{"compound": "Ni2Mn6CN", "space_group": "P4/mmm", "method": "revPBE", "density of states N(E) averaged over approximately E_F ± 0.2 eV [states/eV per atom]": 0.557, "spin polarisation of the electronic states near the Fermi level [%]": -5.84, "maximum local spin moment [μ_B]": 2.720}
{"compound": "TaHfC2", "space_group": "P-4m2", "system": "(100)-plane biaxial strain: -1%", "method": "DFT (PBE)", "density of states N(E) averaged over approximately E_F ± 0.2 eV [states/eV per atom]": 0.326, "mean magnitude of the group velocity on the Fermi surface [10⁵ m/s]": 6.044}
{"compound": "CuCoTa2", "space_group": "P4/mmm", "method": "DFT (r2SCAN)", "density of states N(E) averaged over approximately E_F ± 0.2 eV [states/eV per atom]": 0.879, "mean magnitude of the group velocity on the Fermi surface [10⁵ m/s]": 4.209}
{"compound": "CoPdSn4", "space_group": "P4/mmm", "method": "RPBE", "density of states N(E) averaged over approximately E_F ± 0.2 eV [states/eV per atom]": 0.510, "G_VRH [GPa]": 33.01, "Young's modulus E in the Hill approximation [GPa]": 87.46, "stiffness matrix element C11 [GPa]": 127.2, "stiffness matrix element C12 [GPa]": 65.06, "stiffness matrix element C13 [GPa]": 58.53}
{"compound": "Zr2Te3", "space_group": "R-3", "system": "+1.5% uniaxial strain along [0001]", "method": "r²SCAN+SOC", "density of states N(E) averaged over approximately E_F ± 0.2 eV [states/eV per atom]": 0.430}
{"compound": "ordered W0.5Mo0.5N", "space_group": "P6_3/mmc", "system": "-0.75% [0001] uniaxial strain", "method": "DFT (PBE)", "density of states N(E) averaged over approximately E_F ± 0.2 eV [states/eV per atom]": 0.351}
{"compound": "ordered In0.8Al0.2P0.2Sb0.8", "space_group": "P4mm", "system": "at 8 GPa", "method": "DFT (PBEsol)", "remark": "doubtful", "density of states N(E) averaged over approximately E_F ± 0.2 eV [states/eV per atom]": 0.472}
{"compound": "ZrHf3C3Sn", "space_group": "P3m1", "system": "at 6 GPa", "method": "DFT (r2SCAN)", "density of states N(E) averaged over approximately E_F ± 0.2 eV [states/eV per atom]": 0.434}
{"compound": "WNbO4", "space_group": "Cmmm", "system": "+1.6% [010] uniaxial strain", "method": "revPBE", "density of states N(E) averaged over approximately E_F ± 0.2 eV [states/eV per atom]": 0.485}
{"compound": "Co2Pd", "space_group": "P-3m1", "method": "DFT (PBEsol)", "density of states N(E) averaged over approximately E_F ± 0.2 eV [states/eV per atom]": 0.889, "mean magnitude of the group velocity on the Fermi surface [10⁵ m/s]": 3.671, "spin polarisation of the electronic states near the Fermi level [%]": -60.76, "maximum local spin moment [μ_B]": 1.826}
{"compound": "ordered NiTe0.5Se0.5", "space_group": "P-6m2", "method": "DFT (PBEsol)", "density of states N(E) averaged over approximately E_F ± 0.2 eV [states/eV per atom]": 0.615, "mean magnitude of the group velocity on the Fermi surface [10⁵ m/s]": 4.342}
{"compound": "Th3Al2", "space_group": "P4/mbm", "system": "+3% biaxial strain in the (001) plane, other dimensions held", "method": "DFT (r2SCAN)", "density of states N(E) averaged over approximately E_F ± 0.2 eV [states/eV per atom]": 1.156, "strain energy E_s [meV per atom]": 25.09, "half-trace of the in-plane stress tensor (compression negative) [GPa]": 4.540}
{"compound": "ordered WGe0.5Si1.5", "space_group": "Amm2", "method": "PW91", "density of states N(E) averaged over approximately E_F ± 0.2 eV [states/eV per atom]": 0.124}
{"compound": "CoNi2Si6", "space_group": "I4/mmm", "system": "+0.5% biaxial strain in the (110) plane", "method": "DFT (r2SCAN)", "density of states N(E) averaged over approximately E_F ± 0.2 eV [states/eV per atom]": 0.140}
{"compound": "Pd5Ti", "space_group": "F-43m", "method": "DFT (PBEsol)", "density of states N(E) averaged over approximately E_F ± 0.2 eV [states/eV per atom]": 0.732}
{"compound": "IrLaSi3", "space_group": "I4mm", "method": "DFT (PBEsol)", "density of states N(E) averaged over approximately E_F ± 0.2 eV [states/eV per atom]": 0.324}
{"compound": "Hg3P2 (mercury(II) phosphide)", "space_group": "Pn-3m", "method": "DFT (PBEsol)", "density of states N(E) averaged over approximately E_F ± 0.2 eV [states/eV per atom]": 0.378}
{"compound": "Al6CuIr", "space_group": "P-6m2", "system": "at 3 GPa", "method": "DFT (r2SCAN)", "density of states N(E) averaged over approximately E_F ± 0.2 eV [states/eV per atom]": 0.296}
{"compound": "TiNiAl2", "space_group": "Pmn21", "method": "DFT (PBE)", "density of states N(E) averaged over approximately E_F ± 0.2 eV [states/eV per atom]": 0.719}
{"compound": "Pd6GeBi", "space_group": "R-3m", "system": "(0001)-plane biaxial strain: +3%", "method": "DFT (PBE)", "density of states N(E) averaged over approximately E_F ± 0.2 eV [states/eV per atom]": 0.611, "strain energy E_s [meV per atom]": 18.31, "half-trace of the in-plane stress tensor (compression negative) [GPa]": 5.814}
{"compound": "CuNi2Co", "space_group": "P-6m2", "system": "using the CoAg2Cu cell parameters", "method": "DFT (PBE)", "density of states N(E) averaged over approximately E_F ± 0.2 eV [states/eV per atom]": 1.446, "mean magnitude of the group velocity on the Fermi surface [10⁵ m/s]": 2.430, "spin polarisation of the electronic states near the Fermi level [%]": -74.60, "maximum local spin moment [μ_B]": 1.934}
{"compound": "AgCuAl", "space_group": "Imm2", "system": "+1% uniaxial strain along [001]", "method": "DFT (PBEsol)", "density of states N(E) averaged over approximately E_F ± 0.2 eV [states/eV per atom]": 0.236, "mean magnitude of the group velocity on the Fermi surface [10⁵ m/s]": 10.81}
{"compound": "Cu2FeSnSe4", "space_group": "I-42m", "system": "-0.5% uniaxial strain along [110]", "method": "DFT (PBEsol)", "density of states N(E) averaged over approximately E_F ± 0.2 eV [states/eV per atom]": 0.455, "spin polarisation of the electronic states near the Fermi level [%]": -44.84, "maximum local spin moment [μ_B]": 2.978, "strain energy E_s [meV per atom]": 0.120, "σ (uniaxial, tension positive) [GPa]": -0.301}
{"compound": "TaSe2 (tantalum diselenide)", "system": "atomically thin sheet, biaxially strained in plane by +1.2%", "method": "PBE+SOC", "density of states N(E) averaged over approximately E_F ± 0.2 eV [states/eV per atom]": 0.754}